Computed values

| formula | symmetry | system | theory | theoretical band gap [eV] |
|---|---|---|---|---|
| niobium sulfide (Nb5S4) | I4/m, #87 | - | DFT (PBEsol) | 0.0 |
| beryllium zinc sulfide (BeZnS2) | - | thin (010)-oriented layer, about 12 Å thick ({10-10} on the underlying hexagonal axes) | HSEsol | 4.2 |
| VSn2 | P6422 | (0001) surface, 7.3 Å film | HSEsol | 0.0 |
| magnesium lead sulfide (Mg2PbS3) | P-3m1, #164 | (11-20) slab, 5.7 Å film | HSE06 hybrid DFT | 0.9 |